| Crystal | Symmetry | Case | Theory | Result |
|---|---|---|---|---|
| tetragonal Hf$_5$Fe$_2$Au | I4/mcm | - | rev-vdW-DF2 | average DOS within approximately ±0.4 eV of the Fermi level 0.882 states/eV per atom |
| arsenopyrite-type FeAsSe(010) surface | - | 5.8 Å thick | DFT (r2SCAN) | electron affinity χ 4.64 eV |